[r²SCAN on r²SCAN+rVV10 geometries] bare Mo(110), surface Mo atom (bonded to H and 10 Mo, and to Al of the adsorbate; 0.1 Å above the adsorbate-free surface's top heavy atom) beside reacted AlHMe2 (split into CH3Al (on Mo), H (on Mo) and CH3 (on Mo)), coverage 0.89 per nm² (remark: other products may be lower): ground-state q_Bader(Mo) = 0.12 e, Bader atomic charge q(Mo) in the core-hole final state, hole charge counted = -0.35 e
[r²SCAN] Mo interstitial in a-Zn2SiO4, charge q = +3, average of all cells (remark: a learned potential made the glass): Q_Bader(Mo) at the initial minimum of the migration path = 1.98 e, net magnetic moment (spin) before the hop = 3 Bohr magnetons, distance between Mo and the closest neighboring atom in the initial configuration for migration = 2.07 Å, lattice strain energy of the amorphous network before the migration jump = 5.54 eV
[r²SCAN] molybdenum in place of an titanium atom in amorphous Ru50Ti50, unweighted average over sites (remark: a learned potential made the glass): q_Bader(Mo) = 0.36 e, volume of the Bader basin of Mo = 15.1 Å3, magnetic moment of Mo = 0.0 Bohr magnetons, shortest interatomic distance from Mo = 2.51 Å
[r²SCAN] Mo interstitial in a-TiB2, geometry-optimized from the largest cavities, site average (remark: a learned potential made the glass): Bader charge of Mo at the saddle point of the lowest-barrier hop = 0.54 e, V_Bader(Mo) at the lowest-barrier saddle point = 15.4 Å3, μ(Mo) at the saddle point, lowest-barrier hop = 0.0 Bohr magnetons, d_NN(Mo) at the saddle point of the lowest-barrier hop = 2.13 Å
[r²SCAN] molybdenum interstitial in methylated silica glass (SiCOH) with two methyls per three silicon atoms, charge q = 0, average of all cells (remark: the glass is a bond-switching model; a saddle is unconfirmed): QTAIM charge of Mo at the transition state of migration = 0.38 e, saddle-point net spin moment for migration = 4 Bohr magnetons, NN distance of Mo (migration transition state, TS) = 1.92 Å, transition-state strain energy of the glass matrix for migration = 0.80 eV
[r²SCAN+rVV10] one molybdenum atom on an unsupported, defect-free monolayer of 1H-WS2, where the adatom comes to rest: q_Bader(Mo) = 0.48 e, Hirshfeld spin population of Mo, N↑ − N↓ = 4.81 Bohr magnetons, total spin magnetic moment = 6 Bohr magnetons, shortest Mo-S distance = 2.65 Å
[r²SCAN] Mo interstitial in a-W36Si14N50, geometry-optimized from the largest cavities, site average (remark: a learned potential made the glass): net atomic charge of Mo at its resting site from Bader analysis = 1.33 e, Bader volume of Mo at its equilibrium site = 14.3 Å3, Mo magmom, relaxed site = 0.3 Bohr magnetons, shortest interatomic distance from Mo after relaxation = 2.04 Å
[r²SCAN] hexagonal niobium mononitride (NbN) [P-6m2, #187], vacancy-mediated molybdenum diffusion, substitutional on the Nb site, paired with V_Nb: Q_Bader(Mo), lowest-energy state = 1.26 e, local magnetic moment on Mo in the most stable configuration = 0.0 Bohr magnetons, relaxation volume in the lowest-energy state = -6.5 Å3, shortest Mo-N distance in the lowest-energy state = 2.13 Å
[r²SCAN] hexagonal ruthenium metal (Ru) [P63/mmc, #194], vacancy-mediated molybdenum diffusion, substitutional on the Ru site, paired with V_Ru: Q_Bader(Mo), lowest-energy state = 0.83 e, local magnetic moment on Mo in the most stable configuration = 0.0 Bohr magnetons, relaxation volume in the lowest-energy state = -2.4 Å3, shortest Mo-Ru distance in the lowest-energy state = 2.62 Å
[r²SCAN] RhAl [Pm-3m], Mo on Al's site at the antiphase boundary on (110), with a shift of 1/2[1-11], after sliding sideways from the ideal structure: net atomic charge of Mo from Bader analysis, site nearest the fault plane = 0.82 e, nearest-neighbour distance of Mo at the site closest to the fault plane = 2.504 Å, net atomic charge of Mo from Bader analysis, far from the fault = 0.73 e, shortest bond length of Mo in the bulk-like region away from the fault = 2.629 Å, V_rel (far from the fault) = 5.9 Å3
[r²SCAN on r²SCAN+rVV10 geometries] OH-terminated α-cristobalite SiO2(101) bearing 4.9 single Si–OH groups per square nanometer, Mo atom (in C8H20MoN3; bonded to 3 N, and to O of the surface) of the adsorbed product of the step O-Mo(NtBu)2(NMe2)* + NH3 → O-Mo(NtBu)2(NH2)* + HNMe2 (earlier: Mo(NtBu)2(NMe2)2 binds at O-H and loses NMe2 as HNMe2), surface concentration Γ = 0.61 nm⁻² (remark: the product may have lower forms): ground-state q_Bader(Mo) = 2.31 e, Bader atomic charge q(Mo) in the core-hole final state, hole charge counted = 2.00 e, adsorbate Bader electron gain in the core-hole state (overstates charge transfer) = 0.24
[r²SCAN on r²SCAN+rVV10 geometries] monoclinic HfO2(-111) hydroxylated to 2.3 bridged and 2.3 terminal OH groups/nm², Mo atom (in F5Mo; bonded to 5 F, and to 2 O of the surface) of the adsorbed product of the step O-H* + MoF6 → O-MoF5* + HF, surface concentration Γ = 0.76 nm⁻² (remark: the product may have lower forms): ground-state q_Bader(Mo) = 2.96 e
[r²SCAN] cubic tantalum monocarbide (TaC) [Fm-3m, #225], interstitial molybdenum: Mo Bader charge = 0.64 e, local magnetic moment on Mo = 0.0 Bohr magnetons, V_rel = 26.6 Å3, minimum Mo-C distance = 1.99 Å, minimum Mo-Ta distance = 2.23 Å
[r²SCAN] 2H-MoS2 [P63/mmc], C on S's site next to F on S's site, 2H polytype, at the measured lattice, charge -1: 2-atom average of the Mo net atomic charge (Bader) at 1.7 Å from the defect center = 1.42 e, QTAIM charge of a single Mo atom 2.1 Å away from the defect centre = 1.32 e, 2-atom average of the S net atomic charge (Bader) at 3.3 Å from the defect center = -0.63 e, 2-atom average of the S net atomic charge (Bader) at 3.4 Å from the defect center = -0.66 e, 4-atom average of the S net atomic charge (Bader) at 3.5 Å from the defect center = -0.65 e, 2-atom average of the S net atomic charge (Bader) at 3.6 Å from the defect center = -0.65 e
[r²SCAN+rVV10] one Mo atom on a free-standing octahedral (1T) PtSe2 monolayer missing one Se atom from its upper face, adatom site after deposition from below: q_Bader(Mo) = 0.74 e, shortest Mo-Se distance = 2.56 Å
[r²SCAN] monoclinic-phase HfO2(010) capacitor with Mo(110) electrodes and 5.6 excess O atoms per nm², Mo atom (bonded to 10 Mo at 2.57 to 3.19 Å and 1 Hf at 3.52 Å; in the electrode's outer plane) in a stack (remark: one small model of the interface): q_Bader(Mo) in the ground state = 0.01 e
[r²SCAN] cubic tantalum metal (Ta) [Im-3m, #229], vacancy-mediated molybdenum diffusion, substitutional on the Ta site, paired with V_Ta: Bader charge on Mo at the saddle point = -0.50 e, local magnetic moment on Mo in the transition state = 0.0 Bohr magnetons, V_rel (saddle point) = -9.4 Å3, shortest Mo–Ta separation in the transition-state geometry = 2.72 Å
[r²SCAN] amorphous SiO2 between Mo(110) electrodes with 1.8 more O per nm², Mo atom (bonded to 1 O at 2.31 Å, 10 Mo at 2.56 to 3.30 Å and 1 Si at 2.80 Å; 3.9 Å from the defect's centre; 0.3 Å outside the electrode's outer plane) at Cl on O's site (2.0 Å into the amorphous SiO2 from the electrode's outer plane) in a stack (remark: one small model of the interface; the stack has a lower, rebuilt form; includes a wider rearrangement of the stack; atoms move off their sites): q_Bader(Mo) in the ground state = 0.28 e
[r²SCAN] an extra Mo atom in amorphous HfSiO4, charge +1, mean over cells' lowest sites (remark: a learned potential made the glass): q_Bader(Mo) = 1.17 e, total spin magnetic moment = 3.7 Bohr magnetons
[r²SCAN on r²SCAN+rVV10 geometries] bare InP(110), Mo atom (in ClMoO2; bonded to 2 O and Cl, and to P of the surface) of the adsorbed product of the step MoO2Cl2 → MoO2Cl* + Cl*, coverage 0.68 per nm² (remark: the product may have lower forms): ground-state q_Bader(Mo) = 2.15 e
[r²SCAN] cubic copper (Cu) [Fm-3m, #225], Cu-site Mo at the energy barrier top for 1/6[11-2] shear on (111): net atomic charge of Mo from Bader analysis, site nearest the fault plane = 0.57 e, nearest-neighbour distance of Mo at the site closest to the fault plane = 2.524 Å, net atomic charge of Mo from Bader analysis, far from the fault = 0.56 e, shortest bond length of Mo in the bulk-like region away from the fault = 2.568 Å, V_rel (far from the fault) = 5.6 Å3
[r²SCAN] Mo on Ti's site in amorphous TiN, mean over sites (remark: a learned potential made the glass): q_Bader(Mo) = 1.12 e, volume of the Bader basin of Mo = 14.9 Å3, magnetic moment of Mo = 0.0 Bohr magnetons, shortest interatomic distance from Mo = 2.02 Å
[r²SCAN+rVV10] single Mo atom on free-standing monolayer 1H-MoS2 doped with O at both S sites of one column, where the adatom comes to rest: q_Bader(Mo) = 1.07 e, Hirshfeld spin population of Mo, N↑ − N↓ = 3.00 Bohr magnetons, total spin magnetic moment = 4 Bohr magnetons, shortest Mo-O distance = 1.92 Å, shortest Mo-S distance = 2.48 Å, closest Mo-Mo contact = 2.70 Å
[r²SCAN] an extra Mo atom in hydrogenated amorphous carbon (a-C:H) with 36% H, charge +2, mean over cells' lowest sites (remark: the glass is a bond-switching model; charge or spin leaves the guest in some cells): q_Bader(Mo) = 1.40 e, total spin magnetic moment = 1 Bohr magnetons